Relaxed structures from a DFT study of these cases:
- an O vacancy with added H near the interface of orthorhombic Hf0.5Zr0.5O2(100) on amorphous SiO2
- an O vacancy near the interface of orthorhombic Hf0.5Zr0.5O2(100) on amorphous SiO2

They can include metastable forms and reference structures, such as a clean host or a free molecule. Learned potentials proposed many of the starting structures, and made any amorphous part.

A periodic cell (HHf25O173Si37Zr25, charge +2, net moment 1 μB), relaxed in HSE06:
261
Lattice="11.3069 0 0 0.0483 11.343 0 0 0 25.8547" pbc="T T T"
O 9.708 7.979 0.043
O 6.76 1.063 0.133
O 2.909 5.997 0.103
O 11.242 10.24 0.068
O 9.331 1.857 0.231
O 4.985 7.636 0.234
O 0.388 6.795 0.296
O 7.298 8.848 0.284
O 4.939 4.146 0.373
O 2.5 10.933 0.375
Zr 2.426 1.835 0.944
Zr 9.129 4.116 0.925
Hf 1.126 4.991 0.957
Hf 3.591 9.282 1.031
Zr 11.302 8.579 1.227
Hf 5.928 2.777 1.323
Zr 4.651 5.83 1.288
Zr 6.838 10.702 1.263
Hf 10.466 0.593 1.423
Hf 8.235 7.387 1.415
O 4.251 1.631 1.787
O 10.921 3.721 1.834
O 8.791 10.748 1.757
O 6.589 6.209 1.875
O 1.883 8.474 1.87
O 7.678 3.331 2.402
O 2.016 3.388 2.444
O 5.315 10.094 2.385
O 0.923 1.088 2.456
O 3.15 5.579 2.599
O 8.886 5.602 2.589
O 9.898 7.932 2.58
O 6.484 1.023 2.727
O 4.162 7.906 2.657
O 11.023 10.23 2.701
O 0.687 6.184 2.921
O 5.275 4.072 2.97
O 7.485 8.687 2.981
O 9.785 1.64 3.085
O 3.014 10.765 3.058
Zr 4.591 0.52 3.605
Zr 0.245 2.844 3.6
Zr 7.046 5.119 3.634
Zr 2.416 7.334 3.597
Zr 9.253 9.7 3.72
Hf 7.946 1.815 4.001
Hf 3.417 4.079 3.987
Hf 10.291 6.304 4.012
Hf 5.644 8.598 3.954
Hf 1.252 10.886 3.982
O 3.51 1.998 4.476
O 10.35 4.25 4.53
O 5.829 6.544 4.475
O 1.256 8.799 4.51
O 8.102 11.114 4.54
O 0.501 1.285 5.033
O 7.297 3.558 5.04
O 5.061 10.35 5.027
O 2.752 5.815 5.08
O 9.562 8.099 5.065
O 1.674 3.552 5.226
O 8.463 5.829 5.223
O 6.183 1.298 5.334
O 3.939 8.086 5.271
O 10.708 10.379 5.284
O 9.172 2.033 5.748
O 4.689 4.272 5.691
O 0.183 6.547 5.707
O 6.959 8.837 5.68
O 2.462 11.1 5.735
Zr 2.292 1.802 6.272
Zr 9.096 4.083 6.279
Zr 4.566 6.34 6.253
Zr 0.061 8.632 6.259
Zr 6.84 10.895 6.275
Hf 10.352 0.636 6.603
Hf 5.841 2.884 6.642
Hf 1.342 5.136 6.626
Hf 8.108 7.435 6.578
Hf 3.634 9.682 6.609
O 6.41 6.264 7.114
O 4.108 1.783 7.209
O 10.919 4.003 7.19
O 1.893 8.601 7.167
O 8.66 10.861 7.193
O 0.803 1.145 7.615
O 3.116 5.672 7.645
O 7.602 3.454 7.712
O 9.865 7.98 7.653
O 5.383 10.252 7.661
O 8.76 5.701 7.846
O 11.017 10.222 7.847
O 1.947 3.407 7.936
O 4.246 7.997 7.884
O 6.492 1.178 7.987
O 0.73 6.311 8.312
O 7.5 8.593 8.341
O 9.744 1.79 8.421
O 5.231 4 8.4
O 3.046 10.836 8.392
Zr 0.143 2.886 8.936
Zr 6.926 5.245 8.884
Zr 2.474 7.424 8.851
Zr 9.191 9.76 8.878
Zr 4.71 0.645 8.956
Hf 1.194 10.829 9.147
Hf 10.193 6.449 9.165
Hf 7.898 1.954 9.335
Hf 3.413 4.021 9.295
Hf 5.681 8.735 9.278
O 5.692 6.646 9.682
O 1.249 8.786 9.755
O 10.354 4.41 9.875
O 3.494 1.96 9.99
O 8.288 11.316 9.984
O 0.562 1.197 10.144
O 2.708 5.795 10.183
O 9.61 8.184 10.27
O 5.13 10.482 10.273
O 7.273 3.74 10.413
O 8.399 6.01 10.405
O 10.692 10.372 10.373
O 6.174 1.482 10.643
O 1.577 3.498 10.637
O 3.836 8.206 10.585
O 7.011 9.01 10.948
O 4.634 4.316 11.013
O 0.046 6.627 10.969
O 9.15 2.264 11.124
O 2.241 10.841 11.182
Zr 4.448 6.397 11.388
Zr 0.087 8.687 11.439
Zr 2.121 1.577 11.513
Zr 9.009 4.313 11.484
Hf 9.986 0.474 11.637
Zr 6.738 11.018 11.678
Hf 1.152 5.217 11.771
Hf 8.199 7.604 11.836
Hf 5.867 3.092 12.09
O 6.347 6.424 12.163
Hf 3.385 9.549 12.308
O 10.8 4.036 12.558
O 1.828 8.155 12.593
O 8.454 11.187 12.588
O 0.241 1.557 12.695
O 2.911 5.883 12.7
O 9.859 8.247 12.902
O 10.955 10.384 12.903
O 3.446 1.203 12.956
O 8.743 5.862 13.003
O 5.079 10.496 13.078
O 6.047 1.343 13.164
O 7.413 3.857 13.227
O 4.551 7.772 13.193
O 1.803 3.442 13.38
Si 0.214 2.946 13.499
O 7.227 8.344 13.524
O 4.504 3.625 13.563
O 0.69 6.061 13.615
Si 6.053 7.289 13.57
Si 4.719 0.622 13.77
Si 2.063 6.853 13.786
Si 10.273 9.392 13.996
Si 7.744 5.21 14.112
O 2.644 10.095 14.121
Si 3.139 3.779 14.352
O 6.446 6.08 14.621
O 0.233 8.949 14.88
O 10.887 2.837 14.952
O 2.912 5.271 15.022
O 2.412 7.706 15.126
O 9.121 9.668 15.103
Si 1.813 9.229 15.185
O 4.615 0.802 15.385
O 8.629 5.033 15.488
O 2.916 2.766 15.607
H 2.68 5.325 15.951
O 0.171 0.59 16.142
O 9.002 1.284 16.072
Si 10.503 1.86 16.178
Si 4.123 2.005 16.368
Si 9.519 5.865 16.52
O 9.405 7.428 16.496
O 5.283 3.149 16.551
Si 9.179 9.054 16.602
O 1.737 9.89 16.678
O 11.007 5.255 16.758
Si 0.442 10.716 17.205
Si 7.921 1.226 17.287
O 7.77 9.217 17.409
O 10.422 9.759 17.366
O 10.578 2.773 17.539
O 7.668 2.804 17.624
Si 6.222 3.478 17.818
O 3.659 1.558 17.861
Si 10.672 4.283 18.026
O 6.514 5.061 18.06
O 9.132 5.187 18.151
O 0.584 0.176 18.592
O 8.569 0.534 18.592
Si 7.205 8.741 18.873
Si 7.677 5.639 19.024
O 7.789 7.224 19.045
O 5.562 2.792 19.111
O 5.603 8.662 19.141
O 0.225 4.394 19.34
Si 4.266 1.851 19.353
O 1.144 6.823 19.631
O 1.065 9.451 19.877
O 4.707 0.468 20.033
O 7.781 9.775 19.965
Si 8.647 11.141 20.033
Si 0.385 10.886 20.058
Si 1.003 5.389 20.369
O 3.25 8.196 20.387
O 10.139 10.717 20.393
O 3.349 2.598 20.458
O 7.587 4.998 20.474
Si 1.645 8.113 20.493
Si 4.812 8.513 20.574
O 2.482 4.932 20.762
O 8.076 0.83 21.139
O 0.973 0.454 21.198
O 5.036 4.48 21.162
Si 3.547 3.916 21.411
O 5.498 7.307 21.39
O 5.012 9.787 21.533
Si 4.694 0.018 21.603
Si 6.563 4.541 21.685
O 0.131 5.515 21.712
O 0.985 7.963 21.968
O 7.087 3.096 22.114
O 3.302 0.32 22.311
Si 7.264 1.518 22.337
O 5.831 0.796 22.437
Si 1.752 0.62 22.589
Si 0.445 6.675 22.819
O 6.573 5.601 22.909
O 3.365 3.735 23.012
Si 5.608 6.913 22.958
O 1.481 2.105 23.159
O 4.17 6.667 23.631
O 8.092 1.376 23.724
O 10.422 6.819 23.704
O 1.291 10.893 23.699
O 1.675 6.306 23.77
O 6.301 8.122 23.797
Si 2.552 2.871 24.14
Si 2.894 6.955 24.629
O 3.374 1.778 24.976
O 2.747 8.48 25.133
Si 7.952 1.888 25.234
Si 10.218 6.454 25.288
Si 5.938 8.65 25.266
Si 1.179 11.077 25.282
O 1.882 3.582 25.491
O 10.709 4.816 25.53
O 7.48 3.392 25.603
O 5.258 10.079 25.608
O 0.621 1.203 25.783
O 8.665 5.898 25.83

A periodic cell (HHf25O173Si37Zr25, charge +1), relaxed in HSE06:
261
Lattice="11.3069 0 0 0.0483 11.343 0 0 0 25.8547" pbc="T T T"
O 9.698 7.986 0.034
O 6.763 1.068 0.139
O 2.887 5.999 0.114
O 11.234 10.244 0.057
O 4.961 7.646 0.23
O 9.33 1.886 0.259
O 0.368 6.792 0.297
O 7.281 8.847 0.27
O 4.912 4.141 0.394
O 2.488 10.939 0.38
Zr 2.423 1.844 0.944
Zr 9.123 4.129 0.954
Hf 1.107 4.986 0.95
Hf 3.58 9.298 1.054
Zr 11.305 8.587 1.217
Hf 5.926 2.788 1.349
Zr 4.648 5.842 1.289
Zr 6.844 10.704 1.266
Hf 10.47 0.605 1.431
Hf 8.232 7.399 1.419
O 8.797 10.757 1.747
O 4.25 1.625 1.772
O 10.92 3.726 1.842
O 6.586 6.214 1.876
O 1.878 8.47 1.88
O 7.69 3.337 2.423
O 2.023 3.411 2.435
O 5.325 10.101 2.387
O 0.936 1.101 2.452
O 3.188 5.594 2.633
O 8.887 5.619 2.598
O 9.909 7.938 2.574
O 6.485 1.034 2.732
O 4.164 7.925 2.663
O 11.033 10.24 2.694
O 0.704 6.178 2.925
O 5.292 4.061 2.99
O 7.494 8.702 2.969
O 3.022 10.76 3.038
O 9.798 1.645 3.093
Zr 4.597 0.523 3.606
Zr 0.26 2.858 3.612
Zr 2.427 7.34 3.614
Zr 7.055 5.129 3.653
Zr 9.271 9.707 3.727
Hf 7.956 1.826 4.017
Hf 3.434 4.091 4.01
Hf 10.31 6.312 4.023
Hf 5.657 8.607 3.961
Hf 1.262 10.896 3.983
O 3.52 2.007 4.464
O 10.361 4.259 4.527
O 5.844 6.553 4.481
O 1.268 8.811 4.504
O 8.116 11.123 4.53
O 0.52 1.298 5.029
O 5.078 10.362 5.018
O 7.31 3.574 5.055
O 2.767 5.83 5.109
O 9.582 8.109 5.061
O 1.694 3.565 5.239
O 8.484 5.838 5.23
O 6.207 1.312 5.341
O 3.962 8.097 5.27
O 10.728 10.393 5.278
O 4.702 4.285 5.705
O 0.203 6.553 5.715
O 6.981 8.845 5.668
O 2.485 11.114 5.718
O 9.188 2.047 5.751
Zr 2.314 1.814 6.283
Zr 9.116 4.097 6.298
Zr 4.581 6.36 6.279
Zr 0.085 8.647 6.27
Zr 6.863 10.905 6.283
Hf 10.374 0.652 6.611
Hf 8.128 7.447 6.59
Hf 3.656 9.699 6.609
Hf 5.864 2.899 6.66
Hf 1.37 5.154 6.658
O 6.428 6.271 7.122
O 1.928 8.592 7.138
O 4.134 1.785 7.194
O 10.947 4.018 7.185
O 8.683 10.873 7.184
O 0.83 1.164 7.608
O 9.898 7.986 7.643
O 5.405 10.268 7.642
O 7.628 3.465 7.721
O 3.148 5.689 7.689
O 11.043 10.246 7.834
O 8.775 5.718 7.854
O 4.274 8.012 7.879
O 6.523 1.192 7.987
O 1.982 3.428 7.964
O 0.763 6.309 8.34
O 7.527 8.61 8.322
O 9.778 1.798 8.424
O 5.248 3.997 8.425
O 3.071 10.858 8.374
Zr 6.942 5.251 8.912
Zr 2.504 7.462 8.877
Zr 9.23 9.767 8.881
Zr 4.743 0.669 8.955
Zr 0.174 2.912 8.958
Hf 10.216 6.449 9.179
Hf 1.225 10.862 9.153
Hf 7.933 1.962 9.349
Hf 5.713 8.738 9.281
Hf 3.43 4.067 9.355
O 5.717 6.647 9.698
O 1.235 8.811 9.668
O 10.336 4.394 9.849
O 3.539 1.996 10.009
O 8.32 11.32 9.982
O 0.631 1.25 10.139
O 9.611 8.188 10.232
O 5.195 10.503 10.227
O 2.741 5.861 10.261
O 7.313 3.744 10.423
O 8.426 6.004 10.417
O 10.724 10.41 10.368
O 6.206 1.494 10.632
O 3.901 8.237 10.565
O 1.623 3.575 10.682
O 7.039 8.998 10.944
O 11.328 6.595 11.013
O 9.179 2.262 11.146
O 4.668 4.342 11.057
O 2.29 10.89 11.139
Zr 4.468 6.441 11.448
Zr 0.127 8.7 11.437
Zr 2.185 1.589 11.527
Zr 9.052 4.318 11.503
Hf 9.991 0.458 11.658
Zr 6.753 11.005 11.668
Hf 8.233 7.594 11.833
Hf 1.241 5.318 11.863
Hf 5.916 3.089 12.103
O 6.392 6.419 12.169
O 1.802 8.278 12.316
Hf 3.344 9.521 12.316
O 10.872 4.044 12.558
O 8.462 11.187 12.596
O 0.26 1.53 12.676
O 3.009 5.873 12.844
O 9.895 8.215 12.88
O 3.463 1.083 13.004
O 8.787 5.844 13.026
O 10.952 10.375 12.954
O 6.083 1.312 13.131
O 5.146 10.444 13.051
O 7.457 3.848 13.242
O 4.621 7.785 13.193
Si 0.294 2.931 13.445
O 1.897 3.32 13.374
O 7.294 8.336 13.53
O 4.563 3.501 13.597
Si 6.113 7.289 13.576
Si 4.792 0.548 13.764
O 0.811 5.902 13.793
Si 10.319 9.313 14.011
Si 7.8 5.194 14.155
O 2.691 9.925 14.186
Si 2.283 6.204 14.332
Si 3.211 3.595 14.421
O 6.492 6.078 14.629
O 11.014 2.76 14.934
O 0.278 8.79 14.852
O 9.177 9.613 15.122
O 2.92 4.981 15.197
O 2.504 7.521 15.226
Si 1.851 9.011 15.193
O 4.793 0.665 15.396
O 8.633 4.968 15.539
O 3.001 2.481 15.586
O 0.204 0.374 16.048
Si 10.589 1.648 15.978
O 9.014 1.284 16.09
Si 4.245 1.839 16.38
O 9.415 7.355 16.479
O 5.353 3.034 16.578
Si 9.156 8.953 16.608
Si 9.409 5.77 16.726
O 1.734 9.684 16.701
O 10.902 5.12 16.848
H 1.431 3.431 17.247
Si 0.455 10.533 17.192
O 7.74 9.185 17.407
O 10.39 9.676 17.398
O 10.422 2.547 17.491
Si 8.777 1.889 17.582
O 7.734 3.045 17.649
Si 0.167 3.935 17.761
O 3.785 1.401 17.879
Si 6.195 3.522 17.862
O 6.26 5.107 18.166
O 8.819 5.447 18.198
O 0.589 0.089 18.537
O 8.654 0.777 18.678
Si 7.088 8.867 18.882
O 5.661 2.69 19.13
Si 7.484 5.765 19.054
O 7.493 7.353 19.242
O 5.479 8.884 19.169
O 0.209 4.225 19.336
Si 4.342 1.78 19.369
O 1.069 6.716 19.611
O 0.91 9.337 19.821
O 7.71 9.979 19.885
Si 0.377 10.827 20.025
O 4.773 0.438 20.124
Si 8.653 11.264 20.066
O 3.152 8.196 20.339
O 3.365 2.568 20.391
Si 0.923 5.278 20.352
Si 1.554 8.025 20.447
O 10.13 10.784 20.407
O 7.478 5.041 20.489
Si 4.7 8.558 20.577
O 2.414 4.869 20.761
O 4.969 4.484 21.14
O 1.058 0.345 21.151
O 8.104 0.936 21.185
Si 3.505 3.873 21.378
O 5.399 7.336 21.365
O 4.844 9.763 21.641
Si 4.694 0.012 21.692
Si 6.485 4.57 21.687
O 0.08 5.433 21.717
O 0.923 7.891 21.935
O 6.976 3.12 22.165
O 3.324 0.442 22.373
Si 7.249 1.56 22.389
O 5.887 0.714 22.517
Si 1.745 0.612 22.582
Si 0.4 6.611 22.805
O 6.475 5.63 22.913
Si 5.529 6.951 22.937
O 3.324 3.681 22.98
O 1.404 2.092 23.135
O 4.101 6.705 23.625
O 8.118 1.44 23.749
O 10.382 6.784 23.696
O 1.293 10.884 23.693
O 1.626 6.29 23.783
O 6.244 8.15 23.778
Si 2.493 2.852 24.117
Si 2.838 6.964 24.642
O 3.317 1.761 24.954
O 2.692 8.485 25.157
Si 7.952 1.914 25.266
Si 10.198 6.453 25.289
Si 5.912 8.661 25.261
Si 1.174 11.08 25.279
O 1.853 3.585 25.469
O 10.691 4.813 25.536
O 7.463 3.409 25.639
O 5.239 10.09 25.616
O 0.611 1.205 25.778
O 8.653 5.903 25.841

A periodic cell (HHf25O173Si37Zr25, net moment 1 μB), relaxed in HSE06:
261
Lattice="11.3069 0 0 0.0483 11.343 0 0 0 25.8547" pbc="T T T"
O 9.696 7.986 0.035
O 11.209 10.254 0.063
O 6.748 1.065 0.173
O 2.89 5.997 0.168
O 4.965 7.642 0.245
O 9.316 1.883 0.272
O 0.357 6.786 0.329
O 7.277 8.844 0.264
O 4.909 4.138 0.411
O 2.462 10.921 0.371
Zr 2.417 1.836 0.956
Zr 9.119 4.125 0.957
Hf 1.102 4.976 0.962
Hf 3.566 9.287 1.053
Zr 11.297 8.594 1.219
Zr 4.653 5.837 1.312
Zr 6.836 10.69 1.282
Hf 10.461 0.605 1.443
Hf 5.918 2.783 1.367
Hf 8.232 7.397 1.415
O 4.244 1.62 1.788
O 10.913 3.711 1.847
O 8.791 10.751 1.756
O 6.595 6.206 1.881
O 1.866 8.463 1.888
O 7.689 3.33 2.435
O 2.018 3.408 2.446
O 5.318 10.094 2.403
O 0.931 1.095 2.463
O 8.891 5.612 2.595
O 9.906 7.933 2.576
O 6.476 1.027 2.749
O 3.201 5.59 2.663
O 4.156 7.921 2.666
O 11.027 10.236 2.7
O 0.707 6.158 2.94
O 5.293 4.055 3.003
O 7.487 8.699 2.965
O 3.014 10.755 3.037
O 9.792 1.635 3.106
Zr 4.59 0.514 3.617
Zr 0.257 2.852 3.621
Zr 2.423 7.333 3.622
Zr 7.06 5.122 3.66
Zr 9.266 9.7 3.733
Hf 7.949 1.818 4.026
Hf 3.43 4.084 4.025
Hf 10.308 6.304 4.026
Hf 5.651 8.599 3.967
Hf 1.257 10.888 3.989
O 3.516 1.999 4.472
O 10.352 4.25 4.529
O 5.839 6.544 4.479
O 1.259 8.803 4.508
O 8.109 11.112 4.536
O 0.514 1.29 5.033
O 5.071 10.352 5.028
O 7.304 3.566 5.062
O 2.759 5.824 5.123
O 9.576 8.101 5.062
O 1.687 3.556 5.237
O 8.479 5.83 5.227
O 6.202 1.301 5.348
O 3.955 8.087 5.269
O 10.722 10.384 5.279
O 4.695 4.275 5.713
O 0.194 6.543 5.719
O 6.975 8.834 5.668
O 2.481 11.102 5.718
O 9.18 2.037 5.755
Zr 2.309 1.806 6.289
Zr 9.11 4.088 6.304
Zr 4.576 6.352 6.287
Zr 0.078 8.638 6.276
Zr 6.856 10.895 6.292
Hf 10.366 0.641 6.616
Hf 8.122 7.436 6.595
Hf 3.65 9.688 6.616
Hf 5.858 2.888 6.668
Hf 1.365 5.144 6.662
O 6.426 6.256 7.116
O 1.923 8.581 7.137
O 4.131 1.767 7.196
O 10.944 4.001 7.178
O 8.677 10.858 7.183
O 0.825 1.149 7.601
O 9.893 7.971 7.643
O 7.625 3.45 7.721
O 3.145 5.677 7.691
O 5.403 10.252 7.651
O 8.772 5.705 7.846
O 11.033 10.233 7.832
O 1.983 3.412 7.947
O 4.269 7.998 7.872
O 6.516 1.179 7.989
O 0.759 6.291 8.34
O 7.521 8.593 8.32
O 9.772 1.78 8.421
O 5.245 3.981 8.421
O 3.067 10.842 8.372
Zr 6.941 5.236 8.915
Zr 2.5 7.446 8.883
Zr 9.223 9.754 8.887
Zr 4.738 0.656 8.966
Zr 0.175 2.898 8.955
Hf 10.21 6.436 9.182
Hf 1.22 10.841 9.154
Hf 5.706 8.723 9.288
Hf 7.931 1.943 9.355
Hf 3.426 4.05 9.355
O 5.709 6.631 9.687
O 1.218 8.789 9.658
O 10.325 4.375 9.836
O 3.533 1.983 10.002
O 8.302 11.298 9.973
O 0.63 1.233 10.116
O 9.605 8.174 10.231
O 5.172 10.487 10.24
O 2.734 5.841 10.253
O 7.307 3.727 10.414
O 8.419 5.99 10.402
O 10.715 10.396 10.366
O 3.896 8.218 10.55
O 6.198 1.476 10.637
O 1.61 3.556 10.641
O 7.027 8.981 10.938
O 4.669 4.327 11.048
O 11.317 6.575 11.011
O 9.164 2.234 11.142
O 2.269 10.87 11.123
Zr 4.46 6.423 11.446
Zr 0.124 8.685 11.446
Zr 2.165 1.575 11.525
Zr 9.044 4.299 11.499
Hf 9.986 0.435 11.67
Zr 6.74 10.987 11.68
Hf 8.232 7.58 11.833
Hf 1.223 5.28 11.854
Hf 5.911 3.072 12.115
O 6.386 6.401 12.153
O 1.813 8.262 12.288
Hf 3.346 9.52 12.307
O 10.856 4.008 12.535
O 0.258 1.506 12.628
O 8.452 11.152 12.593
O 2.999 5.839 12.823
O 9.886 8.211 12.882
O 10.96 10.352 12.942
O 3.456 1.026 12.973
O 8.783 5.831 12.991
O 6.072 1.292 13.137
O 5.155 10.419 13.068
O 7.46 3.838 13.235
O 4.62 7.757 13.182
O 1.871 3.294 13.301
Si 0.257 2.887 13.447
O 7.287 8.314 13.522
O 4.524 3.45 13.567
Si 6.112 7.26 13.569
Si 4.778 0.527 13.774
O 0.798 5.882 13.765
Si 10.326 9.306 14.02
Si 7.828 5.182 14.154
O 2.7 9.885 14.168
Si 2.272 6.161 14.31
Si 3.162 3.538 14.383
O 6.501 6.049 14.614
O 0.296 8.753 14.822
O 10.986 2.701 14.899
O 9.197 9.625 15.131
O 2.888 4.922 15.163
O 2.52 7.473 15.193
Si 1.866 8.963 15.179
O 4.742 0.668 15.399
O 2.875 2.393 15.495
O 8.709 5.009 15.494
O 0.392 0.387 16.034
Si 11.06 1.848 16.277
Si 4.115 1.833 16.362
O 5.104 3.125 16.516
O 9.432 7.388 16.504
Si 9.204 8.989 16.638
Si 9.485 5.787 16.703
O 1.782 9.597 16.687
O 9.564 1.573 16.777
O 11.001 5.242 16.788
Si 0.555 10.545 17.155
O 0.534 2.77 17.336
O 7.521 2.962 17.373
O 7.795 9.225 17.447
O 10.464 9.719 17.375
Si 6.077 3.541 17.735
Si 0.747 4.352 17.654
O 3.683 1.405 17.87
Si 8.642 2.016 18.018
O 6.221 5.122 18.061
O 8.819 5.408 18.127
O 0.813 0.004 18.532
O 7.943 0.704 18.664
Si 7.466 5.726 18.941
Si 7.122 8.854 18.899
H 9.422 2.719 19.044
O 5.539 2.777 19.051
O 7.417 7.304 19.16
O 5.514 8.991 19.203
Si 4.254 1.848 19.34
O 0.47 4.49 19.26
O 1.293 6.943 19.713
O 7.846 9.794 20.003
Si 0.295 10.967 19.996
Si 8.454 11.285 20.012
O 4.713 0.534 20.134
O 0.578 9.402 20.118
O 10.041 11.241 20.08
O 3.291 2.644 20.385
O 7.478 5.022 20.388
Si 1.099 5.47 20.361
O 3.114 8.729 20.428
Si 1.574 8.263 20.604
Si 4.721 8.775 20.622
O 2.555 5.041 20.882
O 0.928 0.472 21.17
O 5.041 4.399 21.193
O 7.934 0.798 21.277
Si 3.539 3.902 21.413
O 5.218 7.433 21.374
Si 4.671 0.152 21.712
Si 6.566 4.597 21.651
O 0.156 5.564 21.674
O 5.085 9.935 21.694
O 1.098 7.959 22.126
O 7.18 3.214 22.191
O 3.232 0.388 22.343
Si 7.208 1.628 22.422
Si 1.67 0.649 22.575
O 5.713 1.043 22.565
O 6.525 5.736 22.808
Si 0.466 6.642 22.849
Si 5.495 6.987 22.907
O 3.351 3.664 23.012
O 1.388 2.123 23.176
O 4.122 6.645 23.672
O 10.422 6.792 23.712
O 1.223 10.915 23.69
O 8.068 1.415 23.78
O 6.202 8.179 23.769
O 1.636 6.21 23.859
Si 2.505 2.85 24.138
Si 2.854 6.927 24.671
O 3.31 1.742 24.974
O 2.7 8.458 25.161
Si 7.933 1.907 25.287
Si 10.206 6.449 25.295
Si 5.9 8.662 25.263
Si 1.146 11.092 25.277
O 1.872 3.579 25.5
O 10.692 4.805 25.545
O 5.228 10.088 25.635
O 7.45 3.406 25.657
O 0.597 1.214 25.798
O 8.656 5.9 25.839
